DFT results

At the r2SCAN+rVV10 level, Ca3MgSe4 (space group Pm-3m) shows a formation energy from the elements of -2.08 eV per atom.
According to DFT (r2SCAN), trigonal La2SnO (space group P3_121, #152) has a formation energy from the elements of -2.02 eV per atom.
According to DFT (r2SCAN), tetragonal V5TcNi2 (space group P-4m2, #115) has a formation energy from the elements of -0.21 eV per atom.
At the DFT (r2SCAN) level, orthorhombic CaPtIn4 (space group Cmcm, #63) shows a formation energy from the elements of -0.59 eV per atom.